Compound & Symmetry & Case & Method & Thin-film refractive index (n) at λ = 450 nm & Imaginary refractive index k of the film at 450 nm \\
\hline
FeB$_4$ (iron tetraboride) & Pnnm, orthorhombic & gap: HSE06, wavelength: 450, period: 100, width: 30, height: 150 & r2SCAN, with independent particles & 3.86 & 1.86 \\